| formula | system | method | remark | ¹⁷O quadrupole coupling C_Q (eQV_zz/h) [MHz] | asymmetry parameter η of the electric field gradient tensor |
|---|---|---|---|---|---|
| amorphous InGaZnO4 quenched at 270 K/ps | O atom (neighbours Ga at 1.86 Å (which has 4 O), In at 2.16 Å (5 O), Zn at 2.18 Å (4 O), In at 2.18 Å (4 O); 2.62 Å from the defect) at an O vacancy holding one H (charge +1; as H on metal; the missing O was bonded to 2 In and 1 Zn; nearest metals Zn at 1.9 Å, In at 2.1 Å, In at 2.3 Å, Ga at 3.2 Å and Ga at 3.3 Å) | r²SCAN | such values missed their lab check; a learned potential made the glass | 2.94 | 0.51 |